| Crystal | Symmetry | Case | Functional | Remark | Result |
|---|---|---|---|---|---|
| α-Al2O3(0001) hydroxylated to 15.3 bridging OH/nm² | - | reaction O-TaCl4* + H2O → O-TaCl3(OH)* + HCl (co-reactant's ligand exchange; following O-H* + TaCl5 → O-TaCl4* + HCl; the grafted Ta is bonded to one O and two OH of the surface), in-plane supercell area of 1.37 nm² | HSE06-D3(BJ)//r2SCAN+rVV10 | not checked against measurements | energy change on reactant adsorption (adsorbed minus separated) -0.71 eV; overall reaction energy ΔE (isolated reactants → isolated products) 0.21 eV; final-state energy with the by-product desorbed, referenced to the isolated reactants (best site found) 0.12 eV |
| β-Si3N4(0001) (NH2: 6.0 nm⁻², NH: 6.0 nm⁻²) | - | band of the bend of CH bonded to two C and Hf (mixed with the C-C stretch of CH bonded to two C and Hf; the 2nd highest in wavenumber of 5 such; 3 modes per cell) at the reacting site after the step N-H* + Hf(MeCp)2Me(OMe) → N-Hf(MeCp)2(OMe)* + CH4, in-plane cell area of 1.5 nm² | PBEsol | not checked against measurements; the product may have lower forms | surface-normal component of the infrared intensity per cell 1.2 km/mol |
| rutile titanium(IV) oxide | - | Cr_Ti, total magnetic moment 0 μB for q = +2 and 1 μB for q = +1 | HSE06 | a lower electronic state was found; depends on the cell's size; such values missed their lab check | luminescence band width at 0 K for capture of an electron by the defect with charge +2 0.51 eV |
| amorphous InGaZnO4 cooled from the melt at 3 K/ps | - | O atom (bonded to 2 In, 1 Ga and 1 Zn; 2.70 Å from the defect) at an O vacancy with one H 3.4 Å away (charge -1; as H on metal; the missing O was bonded to 2 Ga and 2 Zn; the metals nearest to the vacant site are Zn at 1.3 Å, Zn at 1.6 Å, Ga at 2.3 Å, In at 2.8 Å and Ga at 3.2 Å) | r2SCAN | such values missed their lab check; a learned potential made the glass; it may ionize in a larger cell; metals trap two of the electrons, and in HSE06 such forms are almost never as stable as charge +1 | ¹⁷O quadrupolar coupling constant C_Q 3.71 MHz; ηQ 0.05 |
| germanium (Ge) | - | O_i–S_Ge center, at the measured lattice, charge +2, Cs symmetry, local vibrational mode: the 3rd highest of 3 | r2SCAN | - | harm. freq. 311 cm⁻¹; harmonic vibrational frequency (64-site supercell, single k-point) 313 cm⁻¹; harmonic LVM frequency with the defect's S as S-34 instead of S-32 305 cm⁻¹ |
| baddeleyite-type hafnium(IV) oxide | - | Y_Hf–Al_Hf center, in the q = -2 charge state | r2SCAN | such values missed their lab check | initial-state shift in O 1s core-electron binding energy (ΔCEBE) from its perfect-crystal value, for a single atom 0.8 Å from the defect center -1.11 eV; initial-state shift in O 1s core-electron binding energy (ΔCEBE) from its perfect-crystal value, for a single atom 2.2 Å from the defect center -0.55 eV; initial-state shift in O 1s core-electron binding energy (ΔCEBE) from its perfect-crystal value, for a single atom 2.3 Å from the defect center -0.61 eV; initial-state shift in O 1s core-electron binding energy (ΔCEBE) from its perfect-crystal value, for a single atom 2.5 Å from the defect center -0.56 eV; initial-state shift in O 1s core-electron binding energy (ΔCEBE) from its perfect-crystal value, for a single atom 3.0 Å from the defect center -0.46 eV; initial-state O 1s ΔBE referenced to the defect-free host (1 atom, distance to defect center 3.1 Å, algebraic minimum over 2 nonequivalent sites at that distance) -0.76 eV |
| GaF3 + GeH4 → GaHF2 + GeH3F (gas-phase ligand exchange) | - | - | PW6B95-D3(BJ)//ωB97X-D3(BJ) | not checked against measurements | ΔH‡ (298 K, singlet path, vs. separated reactants) 20.1 kJ/mol |
| AlN(0001) otherwise covered with H | - | reaction B(C2H5)3(g) + NH2* → NH(B(C2H5)2)* + C2H6(g) (exchange with a surface group; the two bonds swap partners) at a surface Al atom, H on three top atoms in four, a neighbouring Al bears H, 1.00 nm² cell | r2SCAN+rVV10 | its k-points omit Γ, so the gap may be too wide; the surface rearranged as it relaxed | highest occupied level of the slab relative to the vacuum level before the reaction -7.56 eV; pre-reaction slab LUMO (vs. vacuum) -3.35 eV; ε_HOMO of the product slab relative to the vacuum level after removal of any volatile product -7.04 eV |
| Al2SbAs | P-4m2 | I on Sb's site, an ordered alloy | r2SCAN+rVV10 | - | Q_Bader(I), q = +2 -0.83 e; Q_Bader(I), q = +1 -0.82 e; Q_Bader(I), q = 0 -0.87 e |
| NbB2 | P6/mmm | O trapped at a vacancy of Nb, O next to 2 B, including the vacancy's formation, O taken from H2O with release of H2, removed Nb referred to the pure element | r2SCAN+rVV10 on rescaled r2SCAN geometries | not checked against measurements; the real crystal is probably full of vacancies, unlike this ideal one | heat of solution without zero-point correction 4.28 eV; impurity solution energy after r2SCAN zero-point correction 4.09 eV |
| clean TiN(100) | - | surface Ti atom (bonded to 5 N, and to O of the adsorbate; 0.3 Å above the adsorbate-free surface's top heavy atom) beside intact adsorbed MoOCl4, surface concentration Γ = 0.86 nm⁻² | PBEsol ΔSCF on r2SCAN+rVV10 geometries | its lab check passed, but had no case like this; partly dissociated, with a bond stretched by over 18%; may be in another magnetic state | XPS chemical shift of Ti 2p3/2 from the substrate component 0.34 eV |
| the reaction O2* → 2 O* on Ru(10-15) precovered with 2.2 tmm per nm² | - | 1.35 nm² cell, tmm: trimethylenemethane | harmonic transition-state theory on r2SCAN+rVV10//rev-vdW-DF2 | the same calculation in rev-vdW-DF2 missed its lab check on clean surfaces' barriers; counts from the reactant's rearranged layer; the search may have missed a lower arrangement of the layer; any barrier to entering the layer is left out; no saddle was found on the path | common logarithm of the reaction probability per surface collision from the gas phase at 300 °C, layer blocking not included 0.0 |